Calculated properties

- Co₃Pt₅ [Cmmm, #65], cobalt interstitial: DFT-r2SCAN change in cell volume induced by one extra cobalt atom 12.3 Å³, ΔM_tot of the cell on adding one Co atom 3.54 μB
- Co₈Ga [I4/mmm, #139], cobalt interstitial: DFT-r2SCAN change in cell volume induced by one extra cobalt atom 17.5 Å³, ΔM_tot of the cell on adding one Co atom 2 μB
- CuAg [P4/nmm, #129], cobalt in an interstitial position: DFT-r2SCAN (remark: with one Cu atom pushed out of its site) change in cell volume induced by one extra cobalt atom 27.4 Å³
- delafossite YCuO₂ [R-3m, #166], cobalt in an interstitial position: DFT-r2SCAN (remark: with one Cu atom pushed out of its site) change in cell volume induced by one extra cobalt atom 1.0 Å³
- Pd₅Cd₂Tl [I4/mmm, #139], cobalt in an interstitial position: DFT-r2SCAN change in cell volume induced by one extra cobalt atom 24.0 Å³, ΔM_tot of the cell on adding one Co atom 2.3 μB
- zinc-blende indium phosphide, cobalt in an interstitial position: r2SCAN+rVV10 change in cell volume induced by one extra cobalt atom 15.0 Å³, ΔM_tot of the cell on adding one Co atom 1.15 μB
- Cd₂ZnSe₂S [Cmc2₁, #36], cobalt in an interstitial position: r2SCAN+rVV10 change in cell volume induced by one extra cobalt atom 19.4 Å³, ΔM_tot of the cell on adding one Co atom 1.92 μB
- Fe₇Ni₃ [C2/m, #12], cobalt in an interstitial position: DFT-r2SCAN (remark: with one Fe atom pushed out of its site) change in cell volume induced by one extra cobalt atom 18.4 Å³
- Fe2Pt [I41/amd], interstitial Co: DFT-r2SCAN change in cell volume induced by one extra cobalt atom 10.9 Å³, ΔM_tot of the cell on adding one Co atom 1.28 μB
- CeMn₂Ge₄O₁₂ [P4/nbm, #125], cobalt in an interstitial position: r2SCAN+U change in cell volume induced by one extra cobalt atom 13.6 Å³, ΔM_tot of the cell on adding one Co atom 1 μB
- ZnTi₄N₃ [P6₃/mmc, #194], cobalt in an interstitial position: DFT-r2SCAN change in cell volume induced by one extra cobalt atom 4.2 Å³, ΔM_tot of the cell on adding one Co atom 0.87 μB
- antifluorite magnesium germanide [Fm-3m, #225], cobalt in an interstitial position: DFT-r2SCAN change in cell volume induced by one extra cobalt atom -2.6 Å³, ΔM_tot of the cell on adding one Co atom 2.51 μB
- Sr₄Bi₆O₁₉ [I23, #197], cobalt in an interstitial position: DFT-r2SCAN change in cell volume induced by one extra cobalt atom 22.0 Å³, ΔM_tot of the cell on adding one Co atom 3.97 μB